With ωB97X-D3(BJ), we obtain for the gas-phase oxidative addition NiCl2 + SiHCl3 → NiH(SiCl3)Cl2 a Hirshfeld atomic charge on nickel in reactant 1 of 0.41 e, a R_Si–H (reacting bond in reactant 2) of 1.47 Å, a Mayer bond order of the reacting Si-H bond in the second reactant of 0.94 and a Si Hirshfeld charge (reactant 2) of 0.35 e.